DFT results

* In + I system (two neutral atoms in free space), lowest electronic state found, relative to the separate atoms: scalar-relativistic MP2 (remark: not checked against measurements) interaction potential at an internuclear distance of 1.4 Å 53.58 eV, interaction potential at an internuclear distance of 1.5 Å 35.44 eV, interaction potential at an internuclear distance of 1.6 Å 23.16 eV, interaction potential at an internuclear distance of 1.8 Å 8.778 eV, interaction potential at an internuclear distance of 2 Å 1.755 eV, interaction potential at an internuclear distance of 2.2 Å -1.621 eV
* Ni + Os system (two neutral atoms in free space), lowest electronic state found, relative to the separate atoms: scalar-relativistic MP2 (remark: not checked against measurements; lacks spin-orbit coupling, which matters here; far from CCSD(T), as second order isn't enough) interaction potential at an internuclear distance of 1.4 Å 15.54 eV, interaction potential at an internuclear distance of 1.5 Å 7.917 eV
* Ni + Cu system (two neutral atoms in free space), lowest electronic state found, relative to the separate atoms: scalar-relativistic ωB97M-V (remark: not checked against measurements) interaction potential at an internuclear distance of 1.2 Å 30.77 eV, interaction potential at an internuclear distance of 1.3 Å 18.52 eV, interaction potential at an internuclear distance of 1.4 Å 10.86 eV, interaction potential at an internuclear distance of 1.5 Å 6.065 eV, interaction potential at an internuclear distance of 1.6 Å 3.028 eV, interaction potential at an internuclear distance of 1.8 Å -0.176 eV
* Cu + Sn system (two neutral atoms in free space), lowest electronic state found, relative to the separate atoms: scalar-relativistic r2SCAN (remark: not checked against measurements) interaction potential at an internuclear distance of 2.2 Å -2.048 eV
* V + In system (two neutral atoms in free space), lowest electronic state found, relative to the separate atoms: scalar-relativistic Hartree-Fock (remark: not checked against measurements) interaction potential at an internuclear distance of 0.25 Å 11483.2 eV, interaction potential at an internuclear distance of 0.3 Å 7410.9 eV, interaction potential at an internuclear distance of 0.35 Å 4990.4 eV, interaction potential at an internuclear distance of 0.4 Å 3492.2 eV, interaction potential at an internuclear distance of 0.45 Å 2524.3 eV, interaction potential at an internuclear distance of 0.5 Å 1876.3 eV
* Rb + Sn system (two neutral atoms in free space), lowest electronic state found, relative to the separate atoms: scalar-relativistic ωB97M-V (remark: not checked against measurements) interaction potential at an internuclear distance of 1.3 Å 71.64 eV, interaction potential at an internuclear distance of 1.4 Å 50.02 eV, interaction potential at an internuclear distance of 1.5 Å 35.05 eV, interaction potential at an internuclear distance of 1.6 Å 24.63 eV, interaction potential at an internuclear distance of 1.8 Å 12.25 eV, interaction potential at an internuclear distance of 2 Å 6.096 eV
* Ar + Ga system (two neutral atoms in free space), lowest electronic state found, relative to the separate atoms: scalar-relativistic PBE0 (remark: not checked against measurements) interaction potential at an internuclear distance of 3 Å 0.052 eV, interaction potential at an internuclear distance of 3.25 Å 0.008 eV
* Ga + Tc system (two neutral atoms in free space), lowest electronic state found, relative to the separate atoms: scalar-relativistic PBE0 (remark: not checked against measurements) interaction potential at an internuclear distance of 0.7 Å 603.4 eV, interaction potential at an internuclear distance of 0.8 Å 358.7 eV, interaction potential at an internuclear distance of 0.9 Å 223.0 eV, interaction potential at an internuclear distance of 1 Å 141.4 eV, interaction potential at an internuclear distance of 1.1 Å 90.30 eV, interaction potential at an internuclear distance of 1.2 Å 58.02 eV
* Al + Cd system (two neutral atoms in free space), lowest electronic state found, relative to the separate atoms: scalar-relativistic Hartree-Fock (remark: not checked against measurements) interaction potential at an internuclear distance of 0.5 Å 1184.3 eV, interaction potential at an internuclear distance of 0.6 Å 680.7 eV, interaction potential at an internuclear distance of 0.7 Å 419.7 eV, interaction potential at an internuclear distance of 0.8 Å 270.5 eV, interaction potential at an internuclear distance of 0.9 Å 170.9 eV, interaction potential at an internuclear distance of 1 Å 106.9 eV
* C + Hg system (two neutral atoms in free space), lowest electronic state found, relative to the separate atoms: scalar-relativistic r2SCAN (remark: not checked against measurements) interaction potential at an internuclear distance of 1.1 Å 33.69 eV, interaction potential at an internuclear distance of 1.2 Å 20.68 eV, interaction potential at an internuclear distance of 1.3 Å 12.40 eV, interaction potential at an internuclear distance of 1.4 Å 7.113 eV, interaction potential at an internuclear distance of 1.5 Å 3.769 eV, interaction potential at an internuclear distance of 1.6 Å 1.686 eV
* an isolated pair of neutral Mg and Re atoms, lowest electronic state found, relative to the separate atoms: scalar-relativistic ωB97M-V (remark: not checked against measurements; lacks spin-orbit coupling, which matters here) interaction potential at an internuclear distance of 1.5 Å 15.30 eV, interaction potential at an internuclear distance of 1.6 Å 10.75 eV, interaction potential at an internuclear distance of 1.8 Å 5.582 eV, interaction potential at an internuclear distance of 2 Å 3.089 eV, interaction potential at an internuclear distance of 2.2 Å 1.629 eV, interaction potential at an internuclear distance of 2.4 Å 0.830 eV
* an isolated pair of neutral Al and Pt atoms, lowest electronic state found, relative to the separate atoms: scalar-relativistic ωB97M-V (remark: not checked against measurements; lacks spin-orbit coupling, which matters here) interaction potential at an internuclear distance of 0.9 Å 184.8 eV, interaction potential at an internuclear distance of 1 Å 116.7 eV, interaction potential at an internuclear distance of 1.1 Å 72.39 eV, interaction potential at an internuclear distance of 1.2 Å 44.57 eV, interaction potential at an internuclear distance of 1.3 Å 26.90 eV, interaction potential at an internuclear distance of 1.4 Å 15.54 eV
* Na + Fe system (two neutral atoms in free space), lowest electronic state found, relative to the separate atoms: scalar-relativistic MP2 (remark: not checked against measurements) interaction potential at an internuclear distance of 0.15 Å 9827.5 eV, interaction potential at an internuclear distance of 0.2 Å 5587.5 eV, interaction potential at an internuclear distance of 0.25 Å 3510.7 eV, interaction potential at an internuclear distance of 0.3 Å 2379.1 eV, interaction potential at an internuclear distance of 0.35 Å 1621.3 eV, interaction potential at an internuclear distance of 0.4 Å 1114.4 eV
* an isolated pair of neutral B and Hf atoms, lowest electronic state found, relative to the separate atoms: scalar-relativistic MP2 (remark: not checked against measurements; lacks spin-orbit coupling, which matters here) interaction potential at an internuclear distance of 0.7 Å 183.8 eV, interaction potential at an internuclear distance of 0.8 Å 108.7 eV, interaction potential at an internuclear distance of 0.9 Å 64.24 eV, interaction potential at an internuclear distance of 1 Å 38.06 eV, interaction potential at an internuclear distance of 1.1 Å 22.77 eV, interaction potential at an internuclear distance of 1.4 Å 3.762 eV
* Li + Pb system (two neutral atoms in free space), lowest electronic state found, relative to the separate atoms: scalar-relativistic Hartree-Fock (remark: not checked against measurements) interaction potential at an internuclear distance of 0.4 Å 799.3 eV, interaction potential at an internuclear distance of 0.45 Å 580.0 eV, interaction potential at an internuclear distance of 0.5 Å 431.8 eV, interaction potential at an internuclear distance of 0.6 Å 255.8 eV
* P + Ru system (two neutral atoms in free space), lowest electronic state found, relative to the separate atoms: scalar-relativistic PBE0 (remark: not checked against measurements) interaction potential at an internuclear distance of 1.1 Å 60.15 eV, interaction potential at an internuclear distance of 1.2 Å 35.97 eV, interaction potential at an internuclear distance of 1.3 Å 20.79 eV, interaction potential at an internuclear distance of 1.4 Å 11.24 eV, interaction potential at an internuclear distance of 1.5 Å 5.214 eV, interaction potential at an internuclear distance of 1.6 Å 1.466 eV
* an isolated pair of neutral Br and W atoms, lowest electronic state found, relative to the separate atoms: scalar-relativistic MP2 (remark: not checked against measurements; lacks spin-orbit coupling, which matters here) interaction potential at an internuclear distance of 1.8 Å 2.426 eV, interaction potential at an internuclear distance of 2 Å -1.675 eV, interaction potential at an internuclear distance of 2.2 Å -3.300 eV
* Rh + Ir system (two neutral atoms in free space), lowest electronic state found, relative to the separate atoms: scalar-relativistic r2SCAN (remark: not checked against measurements; lacks spin-orbit coupling, which matters here) interaction potential at an internuclear distance of 1.8 Å 0.273 eV, interaction potential at an internuclear distance of 2 Å -2.808 eV, interaction potential at an internuclear distance of 2.2 Å -3.531 eV
* Sc + Fe system (two neutral atoms in free space), lowest electronic state found, relative to the separate atoms: scalar-relativistic CCSD(T) (remark: not checked against measurements) interaction potential at an internuclear distance of 0.25 Å 6326.6 eV, interaction potential at an internuclear distance of 0.3 Å 4056.9 eV, interaction potential at an internuclear distance of 0.35 Å 2715.8 eV, interaction potential at an internuclear distance of 0.4 Å 1899.9 eV, interaction potential at an internuclear distance of 0.45 Å 1383.0 eV, interaction potential at an internuclear distance of 0.5 Å 1026.0 eV
* Se + Nb system (two neutral atoms in free space), lowest electronic state found, relative to the separate atoms: scalar-relativistic ωB97M-V (remark: not checked against measurements) interaction potential at an internuclear distance of 1.3 Å 46.56 eV, interaction potential at an internuclear distance of 1.4 Å 28.99 eV, interaction potential at an internuclear distance of 1.5 Å 17.16 eV, interaction potential at an internuclear distance of 1.6 Å 9.181 eV, interaction potential at an internuclear distance of 1.8 Å 0.295 eV, interaction potential at an internuclear distance of 2 Å -3.316 eV
* H + C system (two neutral atoms in free space), lowest electronic state found, relative to the separate atoms: scalar-relativistic r2SCAN (remark: not checked against measurements) interaction potential at an internuclear distance of 0.6 Å 9.322 eV, interaction potential at an internuclear distance of 0.7 Å 2.785 eV, interaction potential at an internuclear distance of 0.8 Å -0.672 eV, interaction potential at an internuclear distance of 0.9 Å -2.426 eV
* an isolated pair of neutral B and Zn atoms, lowest electronic state found, relative to the separate atoms: scalar-relativistic LDA (remark: not checked against measurements) interaction potential at an internuclear distance of 0.35 Å 848.9 eV, interaction potential at an internuclear distance of 0.4 Å 612.5 eV, interaction potential at an internuclear distance of 0.45 Å 448.4 eV, interaction potential at an internuclear distance of 0.5 Å 329.1 eV, interaction potential at an internuclear distance of 0.6 Å 178.2 eV, interaction potential at an internuclear distance of 0.7 Å 100.9 eV
* Li + Se system (two neutral atoms in free space), lowest electronic state found, relative to the separate atoms: scalar-relativistic LDA (remark: not checked against measurements) interaction potential at an internuclear distance of 0.8 Å 51.10 eV, interaction potential at an internuclear distance of 0.9 Å 32.96 eV, interaction potential at an internuclear distance of 1 Å 21.91 eV, interaction potential at an internuclear distance of 1.1 Å 14.50 eV, interaction potential at an internuclear distance of 1.2 Å 9.203 eV, interaction potential at an internuclear distance of 1.3 Å 5.386 eV
* isolated neutral Ar–Ar diatomic system, lowest electronic state found, relative to the separate atoms: scalar-relativistic Hartree-Fock (remark: the same calculation in r2SCAN missed its lab check on noble gases' repulsion below 80 eV) interaction potential at an internuclear distance of 1 Å 98.68 eV, interaction potential at an internuclear distance of 1.1 Å 68.38 eV, interaction potential at an internuclear distance of 1.2 Å 49.71 eV, interaction potential at an internuclear distance of 1.3 Å 37.93 eV, interaction potential at an internuclear distance of 1.4 Å 29.34 eV, interaction potential at an internuclear distance of 1.5 Å 23.13 eV